Computed values

InY3N4 (R-3m, #166) was studied in SevenNet-l3i5+D3(BJ) (machine-learned potential), where its ΔH_f equals -1.4 eV per atom.
ordered Si0.5Sn0.5 (Cm, #8) was studied in r2SCAN+rVV10, where its ΔH_f equals 0.1 eV per atom.
Within MACE-MPA-0 (machine-learned potential), Pb2CdCuO4 (P4mm, #99) (remark: doubtful: it includes the strain energy of another functional's geometry) is found to have a ΔH_f of -1.0 eV per atom.
Tl3ScC3 (P63/mmc, #194) was studied in PBE, where its ΔH_f equals 1.0 eV per atom.
bismuth disulfide (P-3m1, #164) was studied in r2SCAN+D3(BJ), where its ΔH_f equals -0.1 eV per atom.
Within PBEsol, Mo3Al5 (P4/mmm) (remark: doubtful: it includes the strain energy of another functional's geometry) is found to have a ΔH_f of -0.1 eV per atom.
Within PBEsol, PtPdSi (I-4m2) is found to have a ΔH_f of -0.7 eV per atom.
Within PET-OMat-S (machine-learned potential), ordered Ta0.5Nb0.5N (P3m1, #156) is found to have a ΔH_f of -0.7 eV per atom.
Within PET-OMAD-S (machine-learned potential), GaAg6Sb (Pmm2, #25) is found to have a ΔH_f of 0.0 eV per atom.
Within vdW-DF-cx, BiInAg9Au (Pm, #6) is found to have a ΔH_f of 0.0 eV per atom.
NaAlSi (P4/nmm) was studied in PBE (remark: doubtful: it includes the strain energy of another functional's geometry), where its ΔH_f equals -0.1 eV per atom.
TaLaBa2O6 (Pmm2, #25) was studied in PBEsol, where its ΔH_f equals -3.1 eV per atom.
Within PBEsol, CuCo2W (P3m1, #156) is found to have a ΔH_f of 0.3 eV per atom.
ZnSnO3 (R32) was studied in PBE+D3(BJ), where its ΔH_f equals -1.5 eV per atom.
Within PET-MAD-S 1.6+D3(BJ) (machine-learned potential), AsPN2Br4 (Cm, #8) is found to have a ΔH_f of -0.3 eV per atom.
Hg3Pb3S3TeSe2 (P31m, #157) was studied in PBEsol, where its ΔH_f equals -0.2 eV per atom.
VTi2HfO8 (Imm2, #44) was studied in WC (remark: doubtful: it includes the strain energy of another functional's geometry), where its ΔH_f equals -3.1 eV per atom.
ordered Ba0.75Ca0.25 (P63/mmc, #194) was studied in PBEsol, where its ΔH_f equals 0.1 eV per atom.
Within r2SCAN, Ni2PtCo3Fe2 (Pmmm, #47) is found to have a ΔH_f of -0.1 eV per atom.
ZnCoZr6 (Pm-3, #200) was studied in PBE (remark: doubtful: it includes the strain energy of another functional's geometry), where its ΔH_f equals 0.0 eV per atom.
rock-salt GaP (Fm-3m) was studied in PBEsol, where its ΔH_f equals -0.1 eV per atom. In the lab, GaP (sphalerite, F-43m) shows a formation enthalpy of -24.4 kcal/mol, or -0.529 eV/atom (298 K, dissociation pressure).
Within PBEsol+D3, LiS2O2Cl (Imm2, #44) is found to have a ΔH_f of 0.1 eV per atom.
Within PBEsol, NiPdSi2 (Pmn21, #31) is found to have a ΔH_f of -0.6 eV per atom.
Within PBE, B2 MgPd is found to have a ΔH_f of -0.7 eV per atom.